Calculated properties

compound & method & result \\
\hline
TaMo (B2) at Mo richness 0.15 & DFT-PBE & average surface energy 2.67 J/m2; WF spread 490 meV; averaged surface stress 1.49 N/m \\
RuAl (B$_{2}$) at aluminum richness 1 & VASP (PBEsol) & average surface energy 1.49 J/m2; A$_{100}$/A$_{total}$ 91.1 %; WF spread 13 meV; averaged surface stress -1.67 N/m \\